Calculated properties

[HSE06 hybrid DFT] Ba2SrWO6 (C2/m), +2.25% biaxial strain in the (010) plane, other dimensions held: calculated lowest direct bandgap = 4.374 eV, E(ε) − E(0) = 11.27 meV/atom, average of the two in-plane principal stresses (tension taken as positive) = 5.085 GPa
[HSE06+D3(BJ)] monoclinic C4O6 (P2_1/c): calculated lowest direct bandgap = 4.909 eV
[rev-vdW-DF2] P4Te3S3 (Cm), on the lattice of As4Te3S3 (remark: doubtful: a control may not isolate what it is meant to, or may not be quite as described): calculated lowest direct bandgap = 0.625 eV
[HSE06 hybrid DFT] Cd6S2SeTe3 (P3m1), -2.4% biaxial strain in the (10-10) plane: calculated lowest direct bandgap = 0.842 eV, E(ε) − E(0) = 8.651 meV/atom, average of the two in-plane principal stresses (tension taken as positive) = -1.735 GPa